Computed values

crystal	method	remark	work of separation [J m-2]	metal–substrate work of adhesion Wa (not exceeding 2σ_metal) [J m-2]	contact angle θ [deg]
CuZn(110) on Hf-terminated orthorhombic perovskite-type SrHfO₃(010)	r2SCAN+rVV10	this method failed a lab check: a work of adhesion's change between two substrates	1.00	1.00	112